| crystal | space group | system | method | calculated energy gap [eV] |
|---|---|---|---|---|
| HfZr2NbO8 | P-4m2 | -1.5% biaxial strain in the (001) plane | PBE | 0.00 |